Al7Ga [Cmmm, no. 65], neutral vacant Al site (VAl) (next to 11 Al and 1 Ga), 32-atom cell
functional: PBEsol
density of states within about 0.4 eV of the Fermi energy: 0.407 states/eV per atom

Al5BN4P2 [P3m1, no. 156], Se substituting for P (SeP) (3-fold site), 1 in 8
functional: r2SCAN
density of states within about 0.4 eV of the Fermi energy: 0.101 states/eV per atom

Hf2SSe2Te [P3m1, no. 156], neutral vacant S site (VS), 24-atom cell
functional: PBE+D3(BJ)
remark: doubtful
density of states within about 0.4 eV of the Fermi energy: 0.386 states/eV per atom

IrLi [P-6m2, no. 187]
functional: PBE
density of states within about 0.4 eV of the Fermi energy: 0.586 states/eV per atom

L12 LaPd3 [Pm-3m, no. 221], neutral Pd self-interstitial (Pd_{i}), 32-atom cell
functional: PBEsol
remark: doubtful
density of states within about 0.4 eV of the Fermi energy: 0.276 states/eV per atom

Au4Ti [I4/m, no. 87]
functional: r2SCAN
remark: doubtful
density of states within about 0.4 eV of the Fermi energy: 0.483 states/eV per atom

CN3Nb2Ti2 [Pmmm, no. 47], Sn substituting for Ti (SnTi) (next to 6 N), 1 in 8
functional: PBEsol
density of states within about 0.4 eV of the Fermi energy: 0.383 states/eV per atom

Al10Ni3Rh2 [P4/mmm, no. 123], neutral Ni-on-Rh antisite (NiRh), 30-atom cell
functional: PBEsol
density of states within about 0.4 eV of the Fermi energy: 0.440 states/eV per atom

AgAlLi5Sn [R3m, no. 160], neutral Ag-on-Sn antisite (AgSn), 32-atom cell
functional: PW91
density of states within about 0.4 eV of the Fermi energy: 0.339 states/eV per atom

Rh [Fm-3m]
functional: PBEsol
density of states within about 0.4 eV of the Fermi energy: 1.342 states/eV per atom

Si4Ta2TiW [Pmm2, no. 25], Sc substituting for Ta (ScTa) (next to 6 Si, 2 Ta and 4 W), 1 in 8
functional: PBE
density of states within about 0.4 eV of the Fermi energy: 0.484 states/eV per atom

ScSn3 [P63/mmc, no. 194], Lu substituting for Sc (LuSc), 25% Lu
functional: r2SCAN
density of states within about 0.4 eV of the Fermi energy: 0.520 states/eV per atom

Pt5S7Se3 [P3m1], Fe substituting for Pt (site 1 of 5), 20% Fe
functional: MS2
density of states within about 0.4 eV of the Fermi energy: 0.211 states/eV per atom
spin polarization around the Fermi energy: -29.49 %
total spin moment per cell: 1.325 μ_B
largest on-site spin moment: 1.194 μ_B

STeTi, neutral vacant Ti site (VTi) in a sheet, under +3% of biaxial strain in its plane, 36-atom cell
functional: PBEsol
remark: doubtful
density of states within about 0.4 eV of the Fermi energy: 0.305 states/eV per atom

CoNi3Si8 [Pm-3m, no. 221], neutral vacant Ni site (VNi), 24-atom cell
functional: PBE
density of states within about 0.4 eV of the Fermi energy: 0.274 states/eV per atom

CoCuAl4 [I422]
functional: PBEsol
density of states within about 0.4 eV of the Fermi energy: 0.493 states/eV per atom